gaseous IrHCl2⁺, quartet, cation of: dichlorohydridoiridium by B2GP-PLYP-D3(BJ)//ωB97X-D3(BJ) (remark: the doublet is spin-contaminated, so the true gap may differ much) -> electronic energy of the doublet relative to the quartet 0.15 eV